{"compound": "rutile polymorph of TiO2", "system": "(100) film clamped to the lattice of MoO2, space group C2, the ideal rutile cell's axes", "method": "PBEsol on r²SCAN+rVV10 geometries", "remark": "not checked against measurements", "mean Born effective charge Z*aa of Ti [e]": 5.42, "average Ti Born charge Z* parallel to b [e]": 5.93, "Born effective charge along c averaged over all Ti ions [e]": 7.60, "mean Born effective charge Z*aa of O [e]": -2.71, "average O Born charge Z* parallel to b [e]": -2.96, "Born effective charge along c averaged over all O ions [e]": -3.80}
{"compound": "perovskite-phase CaTiO3 with Hf occupying 6 of the Ti sites in 8 formula units", "system": "one quasi-random cell, stress-free, space group P1, pseudocubic axes a ≤ b ≤ c", "method": "PBEsol on r²SCAN+rVV10 geometries", "remark": "not checked against measurements", "mean Born effective charge Z*aa of Ti [e]": 5.81, "average Ti Born charge Z* parallel to b [e]": 5.81, "Born effective charge along c averaged over all Ti ions [e]": 5.51, "mean Born effective charge Z*aa of O [e]": -2.72, "average O Born charge Z* parallel to b [e]": -2.76, "Born effective charge along c averaged over all O ions [e]": -2.69}
{"compound": "perovskite-phase SrTiO3 with Ca occupying 2 of the Sr sites in 8 formula units", "system": "one quasi-random cell, stress-free, space group Pmm2, pseudocubic axes a ≤ b ≤ c", "method": "PBEsol on r²SCAN+rVV10 geometries", "remark": "not checked against measurements", "mean Born effective charge Z*aa of Ti [e]": 7.11, "average Ti Born charge Z* parallel to b [e]": 7.07, "Born effective charge along c averaged over all Ti ions [e]": 6.60, "mean Born effective charge Z*aa of O [e]": -3.21, "average O Born charge Z* parallel to b [e]": -3.20, "Born effective charge along c averaged over all O ions [e]": -3.06}
{"compound": "rutile-structured TiO2 with Ti-site co-substitution of 1 Al and 1 Ta per 8-f.u. supercell", "system": "lowest arrangement found, (001) film at 0% biaxial strain, space group Cm, the ideal rutile cell's axes a ≤ b", "method": "PBEsol on r²SCAN+rVV10 geometries", "remark": "not checked against measurements", "mean Born effective charge Z*aa of Ti [e]": 5.95, "average Ti Born charge Z* parallel to b [e]": 5.95, "Born effective charge along c averaged over all Ti ions [e]": 6.94, "mean Born effective charge Z*aa of Al [e]": 3.60, "average Al Born charge Z* parallel to b [e]": 3.60, "Born effective charge along c averaged over all Al ions [e]": 4.21}
{"compound": "anatase cell of 8 TiO2 units with bismuth replacing 1 of the titanium atoms and 1 H in the interstices", "system": "lowest arrangement found, stress-free, space group P1, the ideal anatase cell's axes a ≤ b", "method": "PBEsol on r²SCAN+rVV10 geometries", "remark": "not checked against measurements", "mean Born effective charge Z*aa of Ti [e]": 5.96, "average Ti Born charge Z* parallel to b [e]": 6.29, "Born effective charge along c averaged over all Ti ions [e]": 5.54, "mean Born effective charge Z*aa of Bi [e]": 4.30, "average Bi Born charge Z* parallel to b [e]": 4.73, "Born effective charge along c averaged over all Bi ions [e]": 4.95}
{"compound": "rutile (100) TiO2/GeO2 SL", "system": "7 and 1 cation planes in turn, stress-free, space group P2/m, the ideal rutile cell's axes", "method": "PBEsol on r²SCAN+rVV10 geometries", "remark": "not checked against measurements", "mean Born effective charge Z*aa of Ti [e]": 5.81, "average Ti Born charge Z* parallel to b [e]": 5.98, "Born effective charge along c averaged over all Ti ions [e]": 7.65, "mean Born effective charge Z*aa of Ge [e]": 6.25, "average Ge Born charge Z* parallel to b [e]": 5.24, "Born effective charge along c averaged over all Ge ions [e]": 4.48}
{"compound": "rutile polymorph of TiO2", "system": "(110) film at -1% biaxial strain, space group Imma, the ideal rutile cell's axes a ≤ b", "method": "PBEsol on r²SCAN+rVV10 geometries", "remark": "not checked against measurements", "mean Born effective charge Z*aa of Ti [e]": 6.22, "average Ti Born charge Z* parallel to b [e]": 6.22, "Born effective charge along c averaged over all Ti ions [e]": 7.58, "mean Born effective charge Z*aa of O [e]": -3.11, "average O Born charge Z* parallel to b [e]": -3.11, "Born effective charge along c averaged over all O ions [e]": -3.79}
{"compound": "In-substituted rutile TiO2 with interstitial hydrogen (8-f.u. supercell, 1 In_Ti, 1 H_i)", "system": "lowest arrangement found, stress-free, space group P1, the ideal rutile cell's axes a ≤ b", "method": "PBEsol on r²SCAN+rVV10 geometries", "remark": "not checked against measurements", "mean Born effective charge Z*aa of Ti [e]": 5.79, "average Ti Born charge Z* parallel to b [e]": 5.86, "Born effective charge along c averaged over all Ti ions [e]": 6.86, "mean Born effective charge Z*aa of In [e]": 3.67, "average In Born charge Z* parallel to b [e]": 3.81, "Born effective charge along c averaged over all In ions [e]": 4.13}
{"compound": "perovskite CaTiO3 with 1 Mg for Ca in 8 formula units", "system": "stress-free, space group Pm, pseudocubic axes a ≤ b ≤ c", "method": "PBEsol on r²SCAN+rVV10 geometries", "remark": "not checked against measurements", "mean Born effective charge Z*aa of Ti [e]": 6.92, "average Ti Born charge Z* parallel to b [e]": 6.81, "Born effective charge along c averaged over all Ti ions [e]": 6.39, "mean Born effective charge Z*aa of O [e]": -3.11, "average O Born charge Z* parallel to b [e]": -3.07, "Born effective charge along c averaged over all O ions [e]": -2.93}
{"compound": "(Gd, F) co-doped rutile TiO2 with 1 Gd replacing Ti and 1 F replacing O in 8 formula units", "system": "lowest arrangement found, stress-free, space group P1, the ideal rutile cell's axes a ≤ b", "method": "PBEsol on r²SCAN+rVV10 geometries", "remark": "not checked against measurements", "mean Born effective charge Z*aa of Ti [e]": 5.56, "average Ti Born charge Z* parallel to b [e]": 5.60, "Born effective charge along c averaged over all Ti ions [e]": 6.62, "mean Born effective charge Z*aa of Gd [e]": 4.34, "average Gd Born charge Z* parallel to b [e]": 4.20, "Born effective charge along c averaged over all Gd ions [e]": 5.08}
{"compound": "Ca-doped anatase TiO2 with 1 Ca substituting for Ti and 1 oxygen vacancy per 8 formula units", "system": "lowest arrangement found, stress-free, space group Cm, the ideal anatase cell's axes a ≤ b", "method": "PBEsol on r²SCAN+rVV10 geometries", "remark": "not checked against measurements; the anatase cell is probably only metastable", "mean Born effective charge Z*aa of Ti [e]": 6.23, "average Ti Born charge Z* parallel to b [e]": 5.34, "Born effective charge along c averaged over all Ti ions [e]": 5.48, "mean Born effective charge Z*aa of Ca [e]": 2.76, "average Ca Born charge Z* parallel to b [e]": 2.00, "Born effective charge along c averaged over all Ca ions [e]": 2.79}
{"compound": "perovskite-phase BaTiO3 with Zr occupying 6 of the Ti sites in 8 formula units", "system": "one quasi-random cell, stress-free, space group P4mm, pseudocubic axes a ≤ b ≤ c", "method": "PBEsol on r²SCAN+rVV10 geometries", "remark": "not checked against measurements; its symmetry isn't settled", "mean Born effective charge Z*aa of Ti [e]": 6.06, "average Ti Born charge Z* parallel to b [e]": 6.06, "Born effective charge along c averaged over all Ti ions [e]": 4.93, "mean Born effective charge Z*aa of O [e]": -3.00, "average O Born charge Z* parallel to b [e]": -3.00, "Born effective charge along c averaged over all O ions [e]": -2.87}